{"compound": "Sr4Ta2O9", "space_group": "P-3c1", "system": "(0001) surface", "method": "r2SCAN", "surface formation energy [J/m2]": 0.61}
{"compound": "VS2", "space_group": "I-42d", "method": "r2SCAN", "calculated bandgap [eV]": 0.00}
{"compound": "Sc3AlB(221)", "space_group": "Pm-3m", "method": "r2SCAN", "surface formation energy [J/m2]": 1.55}
{"compound": "CoFeAu2O4", "space_group": "P2/m", "method": "r2SCAN+U", "magnetic moment per atom [μB per atom]": 0.00}
{"compound": "SrMo2O7", "space_group": "P21/c", "system": "temperature: 300", "method": "HSE06", "c-axis lattice thermal conductivity at 300 K from the Boltzmann transport equation with HSE06 [W/(m·K)]": 0.70}
{"compound": "YBi5Ti3MoO18", "space_group": "P1", "method": "Meep, on r2SCAN with the gap of HSE06", "flat-lens zone efficiency η under 633 nm illumination [%]": 56}
{"compound": "ScHf3N4", "space_group": "Pm-3m", "method": "r2SCAN", "charge-current spin polarization Pj (majority spin positive) [%]": 0.00, "lowest intraband plasma frequency over all polarization directions [eV]": 8.01, "largest plasma energy ħω_p along any direction [eV]": 8.01, "ρ × λ [10⁻¹⁶ Ω m²]": 8.3, "best-axis ρλ product [10⁻¹⁶ Ω m²]": 8.3, "ρλ figure of merit along the least favorable axis [10⁻¹⁶ Ω m²]": 8.3}
{"compound": "KNa2Pb3Mg3In3Se12", "space_group": "I222", "method": "HSE06", "calculated bandgap [eV]": 1.94}
{"compound": "Sr2Pb", "space_group": "Pnma", "method": "HSE06", "calculated bandgap [eV]": 0.26}
{"compound": "SmPd2Bi", "space_group": "Fm-3m", "system": "compare: mixture", "method": "RPBE", "remark": "4f levels left out", "volume calculated with the RPBE functional [A^3/atom]": 22.24, "ΔEf (RPBE) [eV per atom]": -0.709}
{"compound": "AgCuVO4", "space_group": "Pnma", "system": "temperature: 300", "method": "Boltzmann equation in r2SCAN+U", "mean phonon Γ/ω (r2SCAN+U, 300 K) [%]": 4.9, "proportion of κ_lat carried by intermode tunnelling at 300 K calculated with r2SCAN+U [%]": 30}
{"compound": "Os3Ge4As3", "space_group": "Im-3m", "method": "r2SCAN+rVV10", "volume [A^3/atom]": 16.4}